Relaxed structures from a DFT study of Sn on Ga's site next to Zn on Ga's site in Ga2O3 (C2/m)

They can include metastable forms and reference structures, such as a clean host or a free molecule. Learned potentials proposed many of the starting structures, and made any amorphous part.

A periodic cell (Ga66O102SnZn), relaxed in HSEsol:
170
Lattice="-3.3306 -4.5281 -11.1936 -1.3762 -12.0749 5.5968 -10.7897 6.0374 -5.5968" pbc="T T T"
Ga -13.411 1.506 -15.136
O -12.957 -4.533 -13.384
O -12.966 -1.509 -13.38
O -12.942 1.516 -13.376
Ga -10.108 -3.024 -12.843
Ga -10.112 -0.005 -12.849
O -9.128 -4.538 -12.555
O -9.127 -1.517 -12.562
Ga -13.321 -6.039 -12.238
Ga -13.304 -3.024 -12.235
Ga -13.293 0.004 -12.229
O -11.441 -6.042 -11.554
O -11.44 -3.023 -11.552
O -5.347 -4.542 -11.545
O -11.439 -0.008 -11.543
O -13.485 -7.547 -10.847
O -7.39 -6.044 -10.846
O -13.481 -4.53 -10.846
O -7.39 -3.048 -10.838
O -13.474 -1.51 -10.842
Ga -11.601 -10.579 -10.161
Ga -11.617 -7.544 -10.173
Ga -5.506 -6.033 -10.162
Ga -11.614 -4.517 -10.17
Ga -5.511 -3.02 -10.156
Ga -11.605 -1.505 -10.156
Ga -11.593 1.506 -10.155
O -9.72 -7.542 -9.823
O -3.611 -6.037 -9.828
O -9.721 -4.513 -9.839
O -9.72 -1.51 -9.825
O -9.697 1.503 -9.833
Ga -8.733 -9.067 -9.599
Ga -8.74 -6.021 -9.6
Ga -8.721 -3.009 -9.559
Ga -8.707 -0.011 -9.554
O -11.966 -12.087 -9.017
O -11.979 -9.054 -9.041
O -5.851 -7.536 -9.007
O -11.97 -6.028 -9.028
O -5.86 -4.533 -9.005
O -11.963 -3.016 -9.01
O -5.844 -1.524 -8.996
O -11.955 0.004 -9.004
O -11.937 3.017 -9.003
O -8.186 -9.033 -7.873
O -8.176 -12.199 -7.836
O -8.274 -5.963 -7.823
O -8.262 -2.992 -7.794
O -8.265 0.009 -7.784
Ga -11.564 -9.092 -7.275
Ga -5.335 -7.544 -7.265
Ga -11.55 -6.002 -7.267
Ga -11.495 -3.007 -7.251
Ga -5.408 -13.587 -7.247
Ga -5.42 -10.569 -7.226
Ga -5.4 -4.525 -7.247
Ga -5.401 -1.51 -7.241
Ga -11.488 0.005 -7.245
Ga -11.483 3.02 -7.24
O -4.419 -12.079 -6.969
O -10.561 -10.557 -6.99
O -4.402 -9.066 -6.964
O -10.592 -7.546 -6.999
O -4.394 -6.02 -6.958
O -10.511 -4.526 -6.97
O -10.504 -1.506 -6.961
O -10.5 1.511 -6.958
O -10.494 4.529 -6.966
O -4.417 -3.02 -6.945
Zn -8.599 -10.645 -6.683
Ga -8.595 -13.594 -6.634
Sn -8.615 -7.558 -6.632
Ga -8.615 -4.46 -6.634
Ga -2.529 -3.017 -6.625
Ga -8.608 -1.486 -6.638
Ga -8.606 1.511 -6.633
O -6.666 -7.513 -5.957
O -6.736 -4.529 -5.957
O -6.734 -1.512 -5.951
O -6.709 -13.618 -5.94
O -6.67 -10.556 -5.882
O -12.833 -9.046 -5.938
O -12.828 -6.029 -5.946
O -6.738 1.504 -5.946
O -8.75 -12.179 -5.206
O -8.751 -8.987 -5.169
O -8.774 -6.005 -5.23
O -2.678 -4.523 -5.241
O -8.774 -3.014 -5.245
O -2.693 -1.504 -5.233
O -8.773 -0.001 -5.241
O -8.769 3.016 -5.244
Ga -6.903 -12.08 -4.565
Ga -12.987 -7.547 -4.554
Ga -6.891 -3.009 -4.564
Ga -6.902 0.001 -4.556
Ga -6.9 3.01 -4.557
Ga -6.87 -9.1 -4.524
Ga -6.852 -6.018 -4.534
O -11.08 -7.543 -4.256
O -4.988 -15.105 -4.226
O -4.997 -12.083 -4.214
O -4.981 -9.054 -4.214
O -4.972 -6.029 -4.233
O -11.081 -4.525 -4.248
O -4.999 -3.02 -4.23
O -11.083 -1.506 -4.242
O -5.009 -0.001 -4.229
O -11.079 1.514 -4.234
Ga -4.014 -13.59 -3.942
Ga -4.01 -10.575 -3.946
Ga -10.114 -9.059 -3.926
Ga -3.997 -7.546 -3.943
Ga -10.12 -6.031 -3.927
Ga -3.994 -4.518 -3.947
Ga -10.105 -3.013 -3.948
Ga -4.022 -1.505 -3.945
Ga -10.101 0.002 -3.947
Ga -10.088 3.018 -3.948
O -7.259 -10.58 -3.38
O -7.201 -7.538 -3.417
O -7.237 -4.52 -3.412
O -7.248 -1.513 -3.413
O -7.255 1.503 -3.406
O -3.545 -13.585 -2.179
O -3.544 -10.57 -2.182
O -9.635 -9.052 -2.177
O -3.539 -7.545 -2.185
O -9.624 -6.038 -2.186
O -3.536 -4.526 -2.189
O -9.631 -3.022 -2.192
O -3.546 -1.515 -2.189
O -3.55 1.481 -2.185
Ga -6.786 -1.513 -1.654
Ga -6.779 -10.568 -1.629
Ga -6.769 -7.544 -1.646
Ga -6.776 -4.525 -1.65
O -5.789 -9.057 -1.368
O -5.786 -6.031 -1.368
O -11.871 -4.531 -1.372
O -5.792 -3.017 -1.358
O -5.796 -12.077 -1.344
Ga -3.909 -12.073 -1.029
Ga -3.894 -9.056 -1.036
Ga -9.978 -7.546 -1.029
Ga -3.887 -6.039 -1.041
Ga -9.982 -4.527 -1.036
Ga -3.888 -3.021 -1.046
Ga -3.896 -0.007 -1.038
O -2.025 -9.057 -0.358
O -8.104 -7.547 -0.363
O -2.02 -6.033 -0.351
O -8.104 -4.528 -0.362
O -2.019 -3.016 -0.352
O -4.06 -7.545 0.346
O -10.143 -6.043 0.347
O -4.056 -4.525 0.336
O -4.068 -10.563 0.362
Ga -2.195 -10.563 1.038
Ga -2.194 -7.544 1.046
Ga -2.186 -4.528 1.043
O -6.388 -9.072 1.338
O -6.376 -6.057 1.356
Ga -5.385 -7.574 1.649
Ga -5.396 -10.568 1.657
O -2.525 -12.076 2.189
O -2.512 -9.063 2.18
O -2.524 -6.032 2.193
Ga -2.071 -12.075 3.952
